DFT results

HSE06 ΔSCF on r2SCAN+rVV10 geometries gives an O atom (bonded to H and C; donating an H bond to O) of intact adsorbed HCOOH on hydroxylated monoclinic HfO2(001), with 7.6 bridging OH per nm² (coverage 0.95 per nm²) (remark: its lab check passed, but had no case like this; at best metastable, as a reacted form is lower) an O 1s BE (vs. E_vac of the adsorbate-free surface, one-point calibration to experiment) of 539.16 eV and an O 1s CLS relative to the substrate component of 3.85 eV. PBEsol ΔSCF on r2SCAN+rVV10 geometries predicts that a surface O atom (bonded to H and Si, and to Sc of the adsorbate; 0.2 Å above the adsorbate-free surface's top heavy atom) beside intact adsorbed Sc(MeCp)3 on low-cristobalite SiO2 (101) facet terminated by single silanols at 4.9/nm² (coverage 0.61 per nm²) (remark: its lab check passed, but had no case like this; partly dissociated, with a bond stretched by over 18%) has an O 1s BE (vs. E_vac of the adsorbate-free surface, one-point calibration to experiment) of 538.73 eV and an O 1s CLS relative to the substrate component of 0.79 eV. r2SCAN ΔSCF on r2SCAN+rVV10 geometries predicts that a surface O atom (bonded to H and Zn, and to Zn of the adsorbate; 0.6 Å above the adsorbate-free surface's top heavy atom) beside the adsorbed product of the step O-H* + ZnMe2 → O-ZnMe* + CH4 on hydroxylated wurtzite ZnO(0001) surface with 5.6 OH per nm² in bridge sites (coverage 0.92 per nm²) (remark: its lab check passed, but had no case like this; the slab has an unscreened polarization field; the slab's own field lowers the top's lines by roughly 0.2 eV against the substrate's; the product may have lower forms) has an O 1s BE (vs. E_vac of the adsorbate-free surface, one-point calibration to experiment) of 534.58 eV, an O 1s CLS relative to the substrate component of 1.30 eV and an initial-state contribution to the substrate-referenced oxygen 1s binding-energy shift of 0.15 eV. PBEsol ΔSCF on r2SCAN+rVV10 geometries gives a surface O atom (bonded to 2 Al, and to Al of the adsorbate; accepting an H bond from O; level with the adsorbate-free surface's top heavy atom) beside the adsorbed product of the step O-AlMe2* + H2O2 → O-AlMe(OMe)* + H2O (earlier: AlMe3 monomer binds at O-H and loses Me as CH4) on hydroxylated α-Al2O3(0001), with 15.3 bridging OH per nm² (coverage 0.73 per nm²) (remark: its lab check passed, but had no case like this; the product may have lower forms) an O 1s BE (vs. E_vac of the adsorbate-free surface, one-point calibration to experiment) of 534.21 eV and an O 1s CLS relative to the substrate component of -0.13 eV.